{"formula": "orthorhombic SrEuNb2O6", "sg": "Cmmm, #65", "xc": "DFT (r2SCAN)", "density [g/cc]": 6.64, "energy relative to competing phases [meV/atom]": 19, "cohesive energy (E_coh) [eV per atom]": 6.46, "Fermi-level density of states [per eV per atom]": 0.29}
{"formula": "NaRuAsO6", "sg": "C2", "xc": "DFT (r2SCAN)", "density [g/cc]": 4.43, "energy relative to competing phases [meV/atom]": 68, "cohesive energy (E_coh) [eV per atom]": 4.27}
{"formula": "CsTlI4", "sg": "I4/mcm", "xc": "r2SCAN+rVV10", "heat of formation [eV per atom]": -0.7}
{"formula": "Ti3Fe2H2", "sg": "I4/mmm", "xc": "DFT (r2SCAN)", "heat of formation [eV per atom]": -0.3}
{"formula": "monoclinic BaSr2SnSe4", "sg": "Cm, #8", "xc": "DFT (r2SCAN)", "density [g/cc]": 4.78, "cohesive energy (E_coh) [eV per atom]": 4.27}
{"formula": "Fe2RhSi", "sg": "R-3m", "xc": "DFT (r2SCAN)", "density [g/cc]": 8.40, "energy relative to competing phases [meV/atom]": 64, "cohesive energy (E_coh) [eV per atom]": 5.26, "Fermi-level density of states [per eV per atom]": 0.53}
{"formula": "hexagonal GdZnGe", "sg": "P63/mmc, #194", "xc": "DFT (r2SCAN)", "highest magnetic moment on any atom [μB]": 7.12, "magnetization [T]": 0.00, "abs((N_↑ − N_↓)/(N_↑ + N_↓)) at E_F [%]": 0.0, "energy gain of the FM state over the most stable alternative spin configuration [meV per magnetic atom]": -8}
{"formula": "tetragonal RbBiCu2F8", "sg": "I422, #97", "xc": "hybrid DFT (HSE06)", "theoretical smallest direct band-gap energy E_g,dir [eV]": 4.92}
{"formula": "tetragonal U2GeAsTe2", "sg": "P42/mmc, #131", "xc": "DFT (r2SCAN)", "remark": "the magnetic order is undecided", "magnetization M [μB/atom]": 0.8}
{"formula": "tetragonal Tl2InGaTe4", "sg": "I-42m, #121", "xc": "DFT (r2SCAN)", "mean atomic volume [Å3/atom]": 33}
{"formula": "orthorhombic URuGe", "sg": "Pnma, #62", "case": "NM calculation", "xc": "DFT (r2SCAN)", "density [g/cc]": 12.17, "cohesive energy (E_coh) [eV per atom]": 5.64, "Fermi-level density of states [per eV per atom]": 1.498}
{"formula": "TlI7", "sg": "Pbam", "xc": "hybrid DFT (HSE06)", "theoretical smallest direct band-gap energy E_g,dir [eV]": 1.41}
{"formula": "orthorhombic BaAg2SnSe4", "sg": "I222, #23", "xc": "hybrid DFT (HSE06)", "theoretical smallest direct band-gap energy E_g,dir [eV]": 1.13}
{"formula": "Na2SnS3", "sg": "Cc", "xc": "DFT (r2SCAN)", "heat of formation [eV per atom]": -0.9}
{"formula": "monoclinic Na2CrO2", "sg": "P21/m, #11", "xc": "DFT (r2SCAN)", "highest magnetic moment on any atom [μB]": 2.61, "magnetization [T]": 0.07, "abs((N_↑ − N_↓)/(N_↑ + N_↓)) at E_F [%]": 52, "energy gain of the FM state over the most stable alternative spin configuration [meV per magnetic atom]": -33}
{"formula": "triclinic CaCeMoO6", "sg": "P-1, #2", "xc": "r2SCAN+U", "heat of formation [eV per atom]": -3.0}
{"formula": "monoclinic LiCu4FeO8", "sg": "P2/m, #10", "xc": "DFT (r2SCAN)", "highest magnetic moment on any atom [μB]": 3.22, "magnetization [T]": 0.00, "energy gain of the FM state over the most stable alternative spin configuration [meV per magnetic atom]": -25}
{"formula": "KTaF6", "sg": "P42/mcm", "xc": "r2SCAN+rVV10", "heat of formation [eV per atom]": -3.5}
{"formula": "hexagonal LuAuCd", "sg": "P-62m, #189", "xc": "DFT (r2SCAN)", "magnetization M [μB/atom]": 0.0}
{"formula": "tetragonal Ba3Sc2O5Cl2", "sg": "I4/mmm, #139", "xc": "r2SCAN0", "theoretical bandgap [eV]": 6.2}
{"formula": "rhombohedral NaCuNb2S4", "sg": "R3m, #160", "xc": "DFT (r2SCAN)", "density [g/cc]": 4.83, "energy relative to competing phases [meV/atom]": 84, "cohesive energy (E_coh) [eV per atom]": 4.85}
{"formula": "SrMoO3", "sg": "P21/m", "xc": "r2SCAN+U+rVV10", "mean atomic volume [Å3/atom]": 13}
{"formula": "TaRu3C", "sg": "Pm-3m", "xc": "DFT (r2SCAN)", "mean atomic volume [Å3/atom]": 13}
{"formula": "triclinic LiAgTe2F10", "sg": "P-1, #2", "xc": "an optimally tuned hybrid (PBE-based, with a spin-orbit correction)", "excess of the minimum direct energy gap over E_g as predicted by the optimally tuned hybrid [eV]": 0.04}
{"formula": "monoclinic NaNiRuO4", "sg": "P2/c, #13", "xc": "r2SCAN+U", "heat of formation [eV per atom]": -1.4}
{"formula": "hexagonal LaPtP", "sg": "P-6m2, #187", "xc": "DFT (r2SCAN)", "density [g/cc]": 9.52, "energy relative to competing phases [meV/atom]": 5, "cohesive energy (E_coh) [eV per atom]": 5.88, "Fermi-level density of states [per eV per atom]": 0.40}
{"formula": "Na3Co2O4", "sg": "C2/c", "xc": "DFT (r2SCAN)", "density [g/cc]": 3.82, "energy relative to competing phases [meV/atom]": 54, "cohesive energy (E_coh) [eV per atom]": 4.10}
{"formula": "tetragonal Rb2NaNiF6", "sg": "I4/mmm, #139", "case": "element: Ni", "xc": "PBEsol+U+V (U and V by linear response)", "energy gap at the PBEsol+U+V level [eV]": 2.08}
{"formula": "YTa2B6", "sg": "P6/mmm", "xc": "DFT-PBE", "density [g/cc]": 9.54, "energy relative to competing phases [meV/atom]": -22, "cohesive energy (E_coh) [eV per atom]": 7.16, "Fermi-level density of states [per eV per atom]": 0.21}
{"formula": "trigonal CsRbPtC2", "sg": "P-3m1, #164", "xc": "r2SCAN+rVV10", "density [g/cc]": 5.35, "energy relative to competing phases [meV/atom]": 8, "cohesive energy (E_coh) [eV per atom]": 4.77}
{"formula": "CsSrI3", "sg": "Cmcm", "xc": "DD-RSH-CAM with spin-orbit coupling", "theoretical bandgap [eV]": 5.8}
{"formula": "trigonal CaCu3S4", "sg": "P-3m1, #164", "xc": "DFT (r2SCAN)", "highest magnetic moment on any atom [μB]": 0.11, "magnetization [T]": 0.01, "energy gain of the FM state over the most stable alternative spin configuration [meV per magnetic atom]": 3}